According to PET-MAD-S 1.6 (machine-learned potential), the (100) Pd<sub>2</sub>CuAl surface (#139) (12.0 Å thick) has a surface energy of 1.7 J/m2.
At the LC-ωPBE level, AgCuHgSiSe<sub>4</sub> (#82) shows a calculated widest gap near the Fermi level of 5.324 eV and a calculated gap between filled and empty levels of 5.324 eV.
At the revTPSS level, a Pt<sub>W</sub> center in WGe<sub>2</sub> (#139) (1 out of 9) shows a density of states within about 0.4 eV of the Fermi level of 0.267 states/eV per atom.
At the GGA-PBEsol level, a v<sub>O</sub><sup>0</sup> center (next to 2 Cr and 1 Te) in MnCr<sub>2</sub>TeO<sub>8</sub> (#65) (24-atom supercell, elemental reference states) (remark: not the ground state) shows a formation energy of 3.1 eV.
At the MS-PBEl level, Sc substituting for Cr in C40 CrSi2 (P6222) (1 in 9) shows a net spin moment of the cell of 1.028 μB and a largest spin moment on one atom of 0.271 μB.
According to GGA-PBEsol, TaW<sub>2</sub>B<sub>6</sub> (#166) has a formation energy of -0.3 eV/atom.
According to rMS-RPBEl, a v<sub>Au</sub><sup>0</sup> center (9-fold site) in Ca<sub>3</sub>Au<sub>4</sub>Ge<sub>2</sub> (#12) (supercell size: 36 atoms) has a density of states within about 0.4 eV of the Fermi level of 0.434 states/eV per atom.
According to GGA-PBEsol, Ga2ScAlO6 (R3) has a hole mass (harmonic mean over directions) of 2.050 m_e, a shear modulus (Hill average) of 95.16 GPa, a Young's modulus (Hill average) of 248.1 GPa, a highest zone-centre vibration of the computed cell of 674.3 cm⁻¹, an energy of mixing from GaAlO3 and GaScO3 in the R3c structure of 14.13 meV/atom and a Poisson's ratio (Hill average) of 0.304.